Simulation summary

Ruddlesden-Popper Sr$_{2}$FeO$_{4}$ was studied in r²SCAN+U, where its shear modulus equals 71 GPa and its Young's modulus equals 179 GPa.

Pt$_{2}$Se$_{3}$ (space group #166) was studied in r²SCAN+rVV10, where its enthalpy of formation equals -0.40 eV per atom.

RhCd$_{2}$ (100) (space group #123) was studied in RPA, on RPBE's structures (remark: relaxed again to a volume 9% larger than its try's), where its OH adsorption energy (RPA) equals -0.35 eV.

Within r²SCAN, SrNiSi3 (space group I4mm) is found to have a density of 4.50 g cm⁻³, an energy relative to the most stable decomposition products of 15 meV atom⁻¹, a cohesive energy per atom of 4.53 eV per atom and a N(E$_{F}$) of 0.31 per eV per atom.

ScVSi (space group #59) was studied in r²SCAN+rVV10, where its magnetic moment equals 0.00 μ_B/atom.

Within r²SCAN, TbFe2GeN (space group Cmcm) is found to have an average volume per atom of 14.2 Å^3/atom.

Within r²SCAN, TmCoGe$_{2}$ (131) (space group #63) (no spin) is found to have an E$_{surf}$ of 1.15 J/m².

Within r²SCAN, palladium silicide (Pd$_{2}$Si) (space group #139) is found to have a bulk modulus K of 175 GPa.

Within band alignment in G0W0 (on r²SCAN's bands), the (11$\bar{2}$0) face of magnesium zirconate (MgZrO$_{3}$) (space group #161) is found to have a G₀W₀ ionization energy (IE) of the lowest-energy facet of 8.75 eV.

Within the study of a defect (r²SCAN+rVV10, against HSE06's band edges), Mo on Ru's site in RuO4 (space group P-43n) is found to have a formation energy of the defect with the Fermi level at mid-gap, under growth conditions that favour it of 1.36 eV.

Within RPBE, CoNb$_{3}$S$_{6}$ (0001) (space group #182) is found to have a RPBE adsorption energy of O of 1.42 eV, a CO adsorption energy using the revised PBE functional of Hammer, Hansen and Nørskov of -1.49 eV and a RPBE adsorption energy of O relative to that of CO of 2.91 eV.

Within r²SCAN, Sr$_{2}$InTaO$_{6}$ (space group #87) is found to have a magnetic moment of 0.00 μ_B/atom.